Computed values

tetragonal CsRbGeBr2Cl2 in I4mm, no. 107 / HISS (remark: doubtful: the cell and its end members may not have kept one structure) / energy of mixing ΔE_mix (reference states: CsRbGeBr4 and CsRbGeCl4, both in space group I4mm) 18.80 meV atom⁻¹